Computed values

compound & case & method & result \\
\hline
aqueous-phase [MoO2Cl2(H2O)2] & singlet with a distorted octahedral ligand arrangement & B3LYP-D4/C-PCM with no outer waters & bond distance R(Mo–Cl) 2.365 Å; Mo–O_oxo distance 1.688 Å; Mo–O(water) bond distance 2.357 Å \\
aqueous [MoO2Cl(OH)2]²⁻ & trigonal bipyramidal, doublet & B3LYP-D4/C-PCM with no outer waters & bond distance R(Mo–Cl) 2.611 Å; Mo–O_oxo distance 1.763 Å; length of the shortest Mo–OH bond 1.998 Å; Mo–OH bond length (max) 2.015 Å \\
aqueous [MoCl2(OH)4]²⁻ & octahedral, triplet & B3LYP-D4/C-PCM with no outer waters & bond distance R(Mo–Cl) 2.472 Å; r(Mo-OH) 2.014 Å \\